When C₁₇H₁₇N₃O₂S (P2₁, #4) is calculated with HSE06 hybrid DFT, the theoretical band gap is 4.50 eV.

We ran r²SCAN+U on Fe3(PO4)4 (P21/c) and found that its theoretical band gap is 0.00 eV.

We ran HSE06 hybrid DFT on LiSrTa₂O₆(OH) (Ama2, #40) and found that its theoretical band gap is 3.88 eV.

When TiTaV₂O₆ (P1, #1) is calculated with HSE06 hybrid DFT, the theoretical band gap is 2.07 eV.

When FeHC₅O₄ (C2/m, #12) is calculated with HSE06 hybrid DFT, the theoretical band gap is 1.53 eV.

We ran HSE06 hybrid DFT on Cd₂OSe (Cmc2₁, #36) and found that its theoretical band gap is 0.33 eV.

We ran HSE06 hybrid DFT on CsAg₂AuS₂ (C2/m, #12) and found that its theoretical band gap is 2.56 eV.

When Re₂O₃(PO₄)₂ (Pnma, #62) is calculated with HSE06 hybrid DFT, the theoretical band gap is 1.96 eV.

When CoSbSe (P2₁3, #198) is calculated with HSE06 hybrid DFT, the theoretical band gap is 1.22 eV.

We ran HSE06 hybrid DFT on LaRu₂SiAs (I4mm, #107) and found that its theoretical band gap is 0.00 eV.

We ran HSE06 hybrid DFT on Co3Al (P4/mmm) and found that its theoretical band gap is 0.00 eV.

When K₂Sn(BO₃)₂ (R3̄m, #166) is calculated with HSE06 hybrid DFT, the theoretical band gap is 4.31 eV.

We ran HSE06 hybrid DFT on Na2In2B2P4O16(OH)2 (P21/c) and found that its theoretical band gap is 6.30 eV.

We ran HSE06 hybrid DFT on CH₄N₅Cl (Cc, #9) and found that its theoretical band gap is 4.99 eV.

We ran HSE06 hybrid DFT on Ba₂Mn₂PuN₆ (R3̄m, #166) and found that its theoretical band gap is 0.00 eV.

We ran HSE06 hybrid DFT on YSc₂N₃ (Immm, #71) and found that its theoretical band gap is 0.96 eV.